{"formula": "InMg2PSe2", "sg": "P6_3mc, no. 186", "case": "carriers: holes", "xc": "HSE06 with spin-orbit coupling where it matters, at 300 K", "density-of-states mass of the holes in HSE06 [mₑ]": 2.75}
{"formula": "Be2SeS", "sg": "P63mc", "xc": "HSE06 with spin-orbit coupling where it matters, at 300 K", "density-of-states mass of the holes in HSE06 [mₑ]": 0.55}
{"formula": "AlBe2CuTe3Se", "sg": "P1, no. 1", "case": "carriers: holes", "xc": "HSE06 with spin-orbit coupling where it matters, at 300 K", "density-of-states mass of the holes in HSE06 [mₑ]": 0.45}
{"formula": "hexagonal diamond Si", "xc": "HSE06 with spin-orbit coupling where it matters, at 300 K", "density-of-states mass of the holes in HSE06 [mₑ]": 0.45}